Task: estimate the PBEsol on HSE06 geometries result for F substituting for O paired with Hf substituting for Zr (F<sub>O</sub>–Hf<sub>Zr</sub>) in baddeleyite (zirconia) (charge 0, spin 1/2, on the O site with 3 Zr at a mean 2.09 Å, about C1 symmetry, nucleus: F with 1 Hf at 2.12 Å and 2 Zr at 2.23 to 2.29 Å, part of the defect, 2.23 Å from the atom with the most spin) (remark: in a test radical the isotropic part was over 25% off the all-electron value).
Answer: ¹⁹F isotropic hyperfine interaction A<sub>iso</sub> 9.69 MHz and anisotropic ¹⁹F hyperfine constant b (A∥ = a + 2b) 16.7 MHz

Task: estimate the HSE06 result for F substituting for O paired with S substituting for O (F<sub>O</sub>–S<sub>O</sub>) in monoclinic hafnium oxide (charge 0, spin 1/2, on the O site with 3 Hf at a mean 2.08 Å and the O site with 3 Hf at a mean 2.08 Å, about C1 symmetry, nucleus: F with 3 Hf at 2.14 to 2.30 Å, part of the defect, 2.3 Å from the atom with the most spin) (remark: this charge is never the stable one; in a test radical the isotropic part was over 25% off the all-electron value).
Answer: ¹⁹F isotropic hyperfine interaction A<sub>iso</sub> 67.0 MHz and anisotropic ¹⁹F hyperfine constant b (A∥ = a + 2b) 15.9 MHz